{"formula": "cluster of 4 Sn atoms on α-cristobalite SiO2(101) terminated by 2.4 OSi(CH3)3 and 2.4 OH groups per square nanometer", "case": "unreacted with the surface", "xc": "r²SCAN+rVV10", "remark": "this method missed its lab check; may include a change of the surface itself", "flat-lying to heaped or upright conversion energy [eV]": -0.10}